{"compound": "Fe4O5", "space_group": "I4/m", "method": "r2SCAN", "mean density of states in a window of roughly ±0.2 eV centred on E_F [states/eV per atom]": 0.532, "spin polarisation near the Fermi level [%]": -100, "maximum site-projected spin moment [μ_B]": 3.933}
{"compound": "CoRu2Pd", "space_group": "P4/mmm", "method": "TASK", "mean density of states in a window of roughly ±0.2 eV centred on E_F [states/eV per atom]": 1.161, "average v_F [10⁵ m/s]": 3.777, "spin polarisation near the Fermi level [%]": 5.03, "maximum site-projected spin moment [μ_B]": 1.872}
{"compound": "BaRu2Ge2", "space_group": "Fddd", "system": "external pressure of 3 GPa", "method": "PBEsol", "mean density of states in a window of roughly ±0.2 eV centred on E_F [states/eV per atom]": 0.278}
{"compound": "CrCo2PdN", "space_group": "P4/mmm", "method": "r2SCAN", "mean density of states in a window of roughly ±0.2 eV centred on E_F [states/eV per atom]": 0.743, "spin polarisation near the Fermi level [%]": -14.80, "maximum site-projected spin moment [μ_B]": 2.774}
{"compound": "Ir4Mg3Si", "space_group": "I4/mmm", "method": "HSE06", "mean density of states in a window of roughly ±0.2 eV centred on E_F [states/eV per atom]": 0.218, "polycrystalline shear modulus in the Voigt-Reuss-Hill approximation [GPa]": 112.1, "E_Hill [GPa]": 282.2, "second-order elastic constant C11 [GPa]": 360.7, "second-order elastic constant C12 [GPa]": 122.1, "second-order elastic constant C13 [GPa]": 121.0}
{"compound": "InSe", "space_group": "I4/mmm", "system": "biaxially strained by +1% in the (001) plane, cell otherwise fixed", "method": "OFR2", "mean density of states in a window of roughly ±0.2 eV centred on E_F [states/eV per atom]": 0.095, "ΔE vs. the undeformed cell [meV/atom]": 1.807, "mean in-plane stress (negative in compression) [GPa]": 1.305}
{"compound": "MgYPd", "space_group": "P63/mmc", "method": "LDA", "mean density of states in a window of roughly ±0.2 eV centred on E_F [states/eV per atom]": 0.740}
{"compound": "Ba2Au3In4Ga", "space_group": "P-4m2", "system": "(100) in-plane biaxial strain of -1%", "method": "PBEsol", "mean density of states in a window of roughly ±0.2 eV centred on E_F [states/eV per atom]": 0.519, "mean in-plane stress (negative in compression) [GPa]": -1.060}